DFT results

formula	theory	remark	result
H-Si-B-C glass (37 at.% Si, 18 at.% B and 5 at.% C, balance H, 2.195 g/cm3)	r²SCAN+rVV10	a learned potential made the glass; the alloy has partly unmixed; this method failed its lab check; its conductivities tend to be low	k_AF (T = 100 K) 0.363 W/(m K); k_AF (T = 150 K) 0.474 W/(m K); k_AF (T = 200 K) 0.542 W/(m K); k_AF (T = 250 K) 0.585 W/(m K); k_AF (T = 400 K) 0.651 W/(m K); k_AF (T = 500 K) 0.670 W/(m K)
amorphous In58Sn33Ga9 oxide	r²SCAN+rVV10	a learned potential made the glass; this method failed its lab check; its conductivities tend to be low	k_AF (T = 600 K) 0.894 W/(m K)
melt-quenched amorphous Ge–Sb–Te (17 at.% Ge, 8 at.% Sb and 75 at.% Te)	r²SCAN+rVV10	a learned potential made the glass; this method failed its lab check; its conductivities tend to be low	k_AF (T = 600 K) 0.140 W/(m K)
amorphous Si80Mg20 oxynitride with 16% N	r²SCAN+rVV10	a learned potential made the glass; this method failed its lab check; its conductivities tend to be low	k_AF (T = 100 K) 0.469 W/(m K); k_AF (T = 150 K) 0.682 W/(m K); k_AF (T = 200 K) 0.832 W/(m K); k_AF (T = 250 K) 0.941 W/(m K); k_AF (T = 400 K) 1.13 W/(m K); k_AF (T = 500 K) 1.20 W/(m K)
amorphous Zr60La40 oxide	r²SCAN+rVV10	a learned potential made the glass; this method failed its lab check; its conductivities tend to be low	k_AF (T = 100 K) 0.438 W/(m K); k_AF (T = 150 K) 0.601 W/(m K); k_AF (T = 200 K) 0.713 W/(m K); k_AF (T = 250 K) 0.788 W/(m K); k_AF (T = 400 K) 0.902 W/(m K); k_AF (T = 500 K) 0.935 W/(m K)
amorphous Ba40Hf30Zr30 oxide	r²SCAN+rVV10	a learned potential made the glass; this method failed its lab check; its conductivities tend to be low	k_AF (T = 600 K) 0.667 W/(m K)
melt-quenched amorphous InZnWOx (In:Zn:W = 64:23:13)	r²SCAN+rVV10	a learned potential made the glass; this method failed its lab check; its conductivities tend to be low	k_AF (T = 600 K) 0.824 W/(m K)
melt-quenched amorphous SnInSiGaOx (Sn:In:Si:Ga = 56:20:15:9)	r²SCAN+rVV10	a learned potential made the glass; this method failed its lab check; its conductivities tend to be low	k_AF (T = 600 K) 0.841 W/(m K)
melt-quenched amorphous Al-Zr-La-O-N (cation ratio Al:Zr:La = 48:31:21, N/(N+O) = 0.13)	r²SCAN+rVV10	a learned potential made the glass; this method failed its lab check; its conductivities tend to be low	k_AF (T = 100 K) 0.415 W/(m K); k_AF (T = 150 K) 0.600 W/(m K); k_AF (T = 200 K) 0.738 W/(m K); k_AF (T = 250 K) 0.838 W/(m K); k_AF (T = 400 K) 1.00 W/(m K); k_AF (T = 500 K) 1.05 W/(m K)
melt-quenched amorphous SiCN (atomic ratio Si:C:N = 36:29:35, 2.756 g/cc)	r²SCAN+rVV10	a learned potential made the glass; this method failed its lab check; its conductivities tend to be low	k_AF (T = 600 K) 1.63 W/(m K)
melt-quenched amorphous Si-Mg-O-N (cation ratio Si:Mg = 56:44, N/(N+O) = 0.21)	r²SCAN+rVV10	a learned potential made the glass; this method failed its lab check; its conductivities tend to be low	k_AF (T = 100 K) 0.512 W/(m K); k_AF (T = 150 K) 0.761 W/(m K); k_AF (T = 200 K) 0.934 W/(m K); k_AF (T = 250 K) 1.06 W/(m K); k_AF (T = 400 K) 1.26 W/(m K); k_AF (T = 500 K) 1.32 W/(m K)
melt-quenched amorphous Ge–Sb–Te–Se (13 at.% Ge, 9 at.% Sb, 71 at.% Te and 7 at.% Se)	r²SCAN+rVV10	a learned potential made the glass; this method failed its lab check; its conductivities tend to be low	k_AF (T = 600 K) 0.132 W/(m K)